Computed values

AuAlF5 in P4/n was studied in HSE06+D3(BJ) (remark: doubtful: a missing or small moment may come from starting with too little spin, or none), where its calculated band gap Eg equals 0.0 eV. Within optB88-vdW, Hf3Te2 in I4/mmm (+0.75% uniaxial strain along [100]) is found to have an electronic density of states near the Fermi level (within about 0.2 eV) of 0.466 states/eV per atom. C12H16ZnN2S8 in C2/m was studied in rVV10, where its average distance from the Zn site to its 2 nearest neighbors equals 2.112 Å. IrSnTe4 in P2/m (P2/m order with 67% unlike pairs) was studied in PET-MAD-S 1.6 (machine-learned potential), where its average volume per atom equals 28 Å³ per atom.